compound	space group	case	functional	remark	IP [eV]
AsSbSTe2	-	point defect V(S)^0 in a sheet, with +1.5% equibiaxial in-plane strain applied to a 35-atom cell	PBE+D3(BJ)	doubtful	5.30
GeBiSbTe4	#160	atomically thin sheet, 1 layer thick	rev-vdW-DF2	doubtful	4.84